First-principles data

Compound	System	Functional	Remark	non-dissociative adsorption energy (negative if bound) [eV]
hydroxylated m-HfO<sub>2</sub>(-111) (2.3 terminal OH/nm², 2.3 bridging OH/nm²)	MoCl5 adsorbed on a full inhibitor layer of (dimethylamino)trimethylsilane (bound by SiMe3(NMe2) + H* → SiC3H9* + C2H7N; 3.1 per nm²), less one molecule per cell,, supercell area of 1.31 nm²	r2SCAN+rVV10	not checked against measurements; the reference layer relaxed to a lower form	-1.40
clean Cu(100) surface	bis(ethylcyclopentadienyl)ruthenium adsorbed on a full inhibitor layer of aniline (bound by aniline → C6H6N* + ½ H2; 3.9 per nm²), less one molecule per cell,, supercell area of 1.01 nm²	rev-vdW-DF2//r2SCAN+rVV10	not checked against measurements; crowded by its periodic images	-0.79
amorphous SiO<sub>2</sub> with 4.1 OH/nm²	MoO2Cl2 adsorbed on a full inhibitor layer of (dimethylamino)dimethyl(3,3,3-trifluoropropyl)silane (bound by SiMe2(C2H4CF3)(NMe2) + H* → SiC5H10F3* + C2H7N; 2.1 per nm²), less one molecule per cell,, supercell area of 1.45 nm²	rev-vdW-DF2//r2SCAN+rVV10	not checked against measurements; one patch of a glass that a learned potential made; the slab has a lower form	-0.62
clean Mo(110) surface	Mo(CO)6 adsorbed on a full inhibitor layer of iodoethane (bound by EtI → C2H5* + I*; 2.6 per nm²), supercell area of 1.54 nm²	rev-vdW-DF2//r2SCAN+rVV10	not checked against measurements; it binds more strongly between the inhibitors; the inhibitors move aside, over an unknown barrier	-0.40
clean W(110) surface	tetrakis(tert-butoxo)hafnium adsorbed on a full inhibitor layer of butanethiol (bound by BuSH → C4H9S* + ½ H2; 6.1 per nm²), supercell area of 1.48 nm²	optB88-vdW//r2SCAN+rVV10	not checked against measurements	-0.92
bare TiN(100)	(cyclopentadienyl)tris(dimethylamido)zirconium adsorbed on a full inhibitor layer of butanethiol (bound by BuSH → C4H9S* + ½ H2; 5.6 per nm²), less one molecule per cell,, 1.78 nm² cell	r2SCAN+rVV10	not checked against measurements; its electronic state is in doubt; the reference layer relaxed to a lower form	-0.64
bare cubic TaN(100), distorted	H2 adsorbed on a full inhibitor layer of acetic acid (bound by AcOH → C2H3O2* + ½ H2; 5.2 per nm²), 1.54 nm² cell	r2SCAN+rVV10	this method missed its lab check on layers' densities and losses; the ideal slab's distortion is peculiar to this cell	-0.07
a-Ta<sub>2</sub>O<sub>5</sub> with chemisorbed Mo(NtBu)2(NMe2) (OH: 4.7 nm⁻², bound through O, formed from Mo(NtBu)2(NMe2)2 + O-H* with HNMe2 released)	H2 adsorbed, supercell area of 1.27 nm²	ωB97M-V//r2SCAN+rVV10	not checked against measurements; one patch of a glass that a learned potential made; the reference surface relaxed to a lower form; the slab has a lower form	-0.08
bare amorphous Al<sub>2</sub>O<sub>3</sub> substrate	tricarbonyl(trimethylenemethane)ruthenium adsorbed, supercell area of 1.11 nm²	optB88-vdW//r2SCAN+rVV10	not checked against measurements; one patch of a glass that a learned potential made; the adsorbed molecule has a nearly broken bond	-1.42
a-Si<sub>3</sub>N<sub>4</sub> with 4.3 NH<sub>2</sub>/nm² and 4.3 NH/nm²	bis(cyclopentadienyl)dihydridomolybdenum adsorbed on a full inhibitor layer of acetic acid (bound by AcOH + NH2* → C2H3O2* + NH3; 4.3 per nm²), less one molecule per cell,, supercell area of 1.16 nm²	ωB97M-V//r2SCAN+rVV10	not checked against measurements; one patch of a glass that a learned potential made; the slab has a lower form	-1.01
ZnO(0001) (wurtzite, hydroxylated, bridging OH 5.6/nm²)	tricarbonyl(trimethylenemethane)ruthenium adsorbed on a full inhibitor layer of (dimethylamino)trimethylsilane (bound by SiMe3(NMe2) + H* → SiC3H9* + C2H7N; 2.8 per nm²), less one molecule per cell,, supercell area of 1.44 nm²	optB88-vdW//r2SCAN+rVV10	not checked against measurements; the polar slab has an unscreened field	-0.99
clean Pt(111) surface	(2,4-dimethylpentadienyl)(ethylcyclopentadienyl)ruthenium adsorbed, supercell area of 1.07 nm²	r2SCAN+rVV10	its electronic state is in doubt; the adsorbed molecule has a nearly broken bond	-3.24
hydroxylated hexagonal La<sub>2</sub>O<sub>3</sub>(0001) (10.0 OH/nm²)	tetrakis(dimethylamido)hafnium adsorbed on a full inhibitor layer of butanethiol (bound by BuSH + OH* → C4H9S* + H2O; 5.8 per nm²), less one molecule per cell,, supercell area of 1.20 nm²	ωB97M-V//r2SCAN+rVV10	not checked against measurements; the slab has a lower form; the surface has many forms, and lower ones may exist	-0.89
bare C54-TiSi2(001)	H2 adsorbed on a full inhibitor layer of trimethoxy(propyl)silane (bound by Si(nPr)(OMe)3 → SiC5H13O2* + CH3O*; 1.3 per nm²), 1.57 nm² cell	r2SCAN+rVV10	this method missed its lab check on layers' densities and losses; the slab has a lower form	-0.36
Mo native oxide, modeled as a-MoO<sub>3</sub> with 4.1 OH/nm²	tricarbonyl(trimethylenemethane)ruthenium adsorbed on a full inhibitor layer of aniline (bound by aniline + OH* → C6H6N* + H2O; 2.7 per nm²), less one molecule per cell,, supercell area of 1.46 nm²	r2SCAN+rVV10	not checked against measurements; one patch of a glass that a learned potential made	-0.99
2×1 reconstruction of Si(100) with one NH<sub>2</sub> and one H coadsorbed on each dimer and NH<sub>2</sub> at the same end of every dimer in a row	HfCl4 adsorbed on a full inhibitor layer of butanethiol (bound by BuSH + NH2* → C4H9S* + NH3; 3.4 per nm²), less one molecule per cell,, supercell area of 1.18 nm²	HSE06-D3(BJ)//r2SCAN+rVV10	not checked against measurements	-1.68
clean Co(0001) surface	H2O adsorbed on a full inhibitor layer of ethanol (bound by EtOH → C2H5O* + ½ H2; 5.4 per nm²), supercell area of 1.47 nm²	optB88-vdW//r2SCAN+rVV10	r2SCAN+rVV10 missed its lab check on layers' densities and losses; includes a rearrangement of the surface	0.05
bare Ru(0001)	H2O adsorbed on a full inhibitor layer of 1-octanethiol (bound by OctSH → C8H17S* + ½ H2; 5.7 per nm²), 1.57 nm² cell	RPBE//r2SCAN+rVV10	r2SCAN+rVV10 missed its lab check on layers' densities and losses	0.58